Q: What does r2SCAN+rVV10 give for an m-HfO2 (110) slab in vacuum (P21/c, 8 cation layers) (4 H2O(ads) per side per cell, cell area 38 Å²) (remark: not checked against measurements)?
A: The effective CN in cation plane 1, numbered from the surface inward and averaged over both faces is 6.7, the effective CN in cation plane 2, numbered from the surface inward and averaged over both faces is 6.8, the effective CN in cation plane 3, numbered from the surface inward and averaged over both faces is 6.7 and the effective CN in cation plane 4, numbered from the surface inward and averaged over both faces is 6.8.

Q: What does r2SCAN+rVV10 give for a freestanding (101)-oriented tetragonal ZrO2 (P42/nmc) thin film with a thickness of 10 cation layers (indices defined for lattice constants 3.6, 3.6, 5.2 Å, nothing adsorbed) (remark: not checked against measurements)?
A: The effective CN in cation plane 1, numbered from the surface inward and averaged over both faces is 6.0, the effective CN in cation plane 2, numbered from the surface inward and averaged over both faces is 6.9, the effective CN in cation plane 3, numbered from the surface inward and averaged over both faces is 6.8, the effective CN in cation plane 4, numbered from the surface inward and averaged over both faces is 6.7 and the effective CN in cation plane 5, numbered from the surface inward and averaged over both faces is 6.7.

Q: What does r2SCAN+rVV10 give for a substrate-free Hf0.5Zr0.5O2 film with a thickness of 6 cation layers, cut parallel to the (100) plane of the polar Pca21 crystal (c as the polar axis, Hf layers alternating with Zr layers, each surface carrying 2 adsorbed H2O per 26 Å²) (remark: not checked against measurements)?
A: The effective coordination number CN_eff for cation plane 1, starting from the surface with positive polarization charge is 6.6, the effective coordination number CN_eff for cation plane 2, starting from the surface with positive polarization charge is 6.7, the effective coordination number CN_eff for cation plane 3, starting from the surface with positive polarization charge is 6.8, the effective coordination number CN_eff for cation plane 4, starting from the surface with positive polarization charge is 6.8, the effective coordination number CN_eff for cation plane 5, starting from the surface with positive polarization charge is 6.8 and the effective coordination number CN_eff for cation plane 6, starting from the surface with positive polarization charge is 6.8.